[HSE06 hybrid DFT] monoclinic HfO2, N(i)-Ta(Hf) pair, charge +1, spin 1/2, about C1 symmetry, nucleus: N with 1 O at 1.34 Å, 1 Ta at 2.10 Å and 2 Hf at 2.20 to 2.44 Å, part of the defect and with the most spin (remark: this charge is never the stable one): net p spin on the atom (in its PAW sphere) = 0.366 electrons
[HSE06 hybrid DFT] h-BN in P63/mmc, Al on B's site, at the measured lattice, charge -1, spin 1/2, about Cs symmetry, nucleus: N with 3 B at 1.43 to 1.49 Å, 1.49 Å from the atom with the most spin, mean of 2 alike (remark: this charge is never the stable one): net p spin on the atom (in its PAW sphere) = 0.021 electrons
[HSE06 hybrid DFT] monoclinic O2Zr, Sc(Zr)-La(Zr) pair, charge -1, spin 1/2, about C1 symmetry, nucleus: O with 1 O at 2.12 Å, 3 Zr at 2.18 to 2.21 Å and 1 Sc at 2.66 Å, 2.12 Å from the atom with the most spin (remark: this charge is never the stable one): net p spin on the atom (in its PAW sphere) = 0.405 electrons
[HSE06 hybrid DFT] sapphire (Al2O3), N(O)-Cl(O) pair, charge +1, spin 1/2, about C1 symmetry, nucleus: O with 4 Al at 1.87 to 1.97 Å, 2.81 Å from the atom with the most spin: net p spin on the atom (in its PAW sphere) = 0.012 electrons